Computed values

Al3CuHfNiPdZr2 (Pm) | DFT-r2SCAN | volume 16.5 Å³/atom
Cd2S5SeZn4 (Pm), gallium substituting for cadmium (Ga_Cd) (next to 3 S and 1 Se), sublattice concentration 1/4 | DFT-PBEsol | substitution energy 0.94 eV
MgO4Se (I-4), vanadium substituting for selenium, sublattice concentration 1/8 | DFT-HSE06 | net spin moment of the cell 1 μB | largest spin moment on one atom 0.265 μB
ordered In0.5Al1.5NP (11-20) (P3m1), 7.0 Å thick layer | PET-MAD-S 1.6 (machine-learned potential) | surface energy 0.25 J/m2
Nb4AuZnC2 (P-6m2), neutral Nb vacancy (site 2 of 2), 32-atom cell | DFT-HSE06 | density of states within about 0.4 eV of the Fermi level 0.404 states/eV per atom
IrMgZn (C2/m), neutral iridium-on-magnesium antisite defect (Ir_Mg), periodic cell with 36 atoms | DFT-HSE06 | density of states within about 0.4 eV of the Fermi level 0.387 states/eV per atom
BaMgSr2 (C2/m), cadmium substituting for magnesium (Cd_Mg), sublattice concentration 1/8 | SCAN+rVV10 (remark: doubtful: it includes the strain energy of another functional's geometry) | substitution energy -0.71 eV
In3Se2 (10-11) (R-3m), 3.5 Å thick layer | DFT-HSE06 (remark: doubtful: it includes the strain energy of another functional's geometry) | surface energy 0.43 J/m2
ordered MoVS3.5Te0.5 (P3m1), neutral molybdenum-site vacancy (v_Mo) (6-fold site), periodic cell with 36 atoms | DFT-r2SCAN | density of states within about 0.4 eV of the Fermi level 0.332 states/eV per atom | spin polarisation near the Fermi level -22.73 % | net spin moment of the cell 5.718 μB | largest spin moment on one atom 0.988 μB
AgAuCu2 (Pmmm), neutral copper-site vacancy (V_Cu), supercell size: 32 atoms, reference: pure elements | DFT-PBEsol | defect formation energy 0.59 eV
AuMgZn2 (100) (I-4m2), 12.2 Å thick layer | DFT-PBEsol | density of states within about 0.2 eV of the Fermi level 0.280 states/eV per atom
Al4As4SeZn (11-20) (R3m), 8.0 Å thick layer | DFT-PBEsol | electron affinity 4.24 eV
Bi2LaLi2Na (C2/m), potassium substituting for sodium (K_Na), sublattice concentration 1/4 | DFT-r2SCAN | lattice constant a 8.402 Å | lattice constant b 4.848 Å | lattice constant c 7.878 Å | mean distance from the doped site to its 14 nearest neighbours 3.401 Å | change in volume per atom 2.775 %
Al2TiV (100) (I4/mmm), 9.6 Å thick layer | DFT-r2SCAN | mean distance to the nearest neighbour 2.699 Å | distance between the film's outermost nuclei 7.791 Å | shortest distance between two atoms 2.661 Å
S2Se4Zr3 (C2/m), atomically thin sheet, thickness of 3 layers | vdW-DF (remark: doubtful) | mean electron mass 0.46 m_e
HfZr3Nb2V2N8 (P1) | DFT-PBEsol | energy of formation -1.52 eV/atom
W2Mo5CrN8 (P3m1) | PET-OMat-S (machine-learned potential) | shear modulus (Hill average) 192.3 GPa | Young's modulus (Hill average) 481.6 GPa | elastic constant C11 551.1 GPa | elastic constant C12 209.4 GPa | elastic constant C13 173.1 GPa | elastic constant C33 711.0 GPa
KScSe2 (11-20) (R-3m), 5.9 Å thick layer | DFT-HSE06 | electron affinity 2.56 eV
Ta4Al2CN (P-3m1), neutral N vacancy, 32-atom cell, from the pure elements | DFT-HSE06 (remark: doubtful: it includes the strain energy of another functional's geometry) | defect formation energy 1.82 eV
AuPSr (11-20) (P-6m2), 6.4 Å thick layer | DFT-HSE06 (remark: doubtful) | computed band gap 0.23 eV
NaO2Cl (C2/c) | DFT-HSE06 (remark: doubtful) | energy of formation -0.61 eV/atom; vs measured: formation enthalpy = -72.65 kcal/mol (298 K)
Ti2WAl9 (Fmmm) | DFT-r2SCAN | mean distance from W to its 12 nearest neighbours 2.791 Å
Ga4NiTi5 (110) (P4/mmm), 7.8 Å thick layer | r²SCAN+rVV10 (remark: doubtful) | density of states within about 0.2 eV of the Fermi level 1.013 states/eV per atom
FS2SnSr (100) (P4/nmm), 3.9 Å thick layer | DFT-r2SCAN | mean distance to the nearest neighbour 2.434 Å | distance between the film's outermost nuclei 3.278 Å | shortest distance between two atoms 2.400 Å
PdSr4Zn3 (Pmm2), neutral zinc-site vacancy (V_Zn) (site 3 of 3), periodic cell with 32 atoms | DFT-PBEsol | density of states within about 0.4 eV of the Fermi level 0.696 states/eV per atom
columbite-type O2Sn, cadmium substituting for tin (Cd_Sn), sublattice concentration 1/8 | DFT-HSE06 | lattice constant a 4.739 Å | lattice constant b 5.763 Å | lattice constant c 5.264 Å | mean distance from the doped site to its 6 nearest neighbours 2.155 Å | change in volume per atom 1.560 %
monoclinic O4PbSe (001), 3.5 Å thick layer | r²SCAN+rVV10 | electron affinity 3.13 eV
AlN3Sc2 (C2/m) | DFT-PBEsol | shear modulus (Hill average) 156.9 GPa | Young's modulus (Hill average) 381.1 GPa | Poisson's ratio (Hill average) 0.215 | longitudinal speed of sound in a polycrystal 10.03 km/s | transverse speed of sound in a polycrystal 6.043 km/s | elastic Debye temperature 916.2 K
H6IrNaRa (F-43m) | DFT-r2SCAN | lattice constant a 7.977 Å
MgO4SiZn (Pmc2_1) | DFT-HSE06 | computed widest gap near the Fermi level 5.484 eV | computed gap between filled and empty levels 5.484 eV
SeTa2Te2 (C2/m), atomically thin sheet, thickness of 2 layers | SOGGA | density of states within about 0.2 eV of the Fermi level 0.412 states/eV per atom
Cu3Sr5 (Fmmm), neutral copper-site vacancy (V_Cu) (9-fold site), copper-rich, 32 atoms/cell | DFT-r2SCAN | defect formation energy 0.54 eV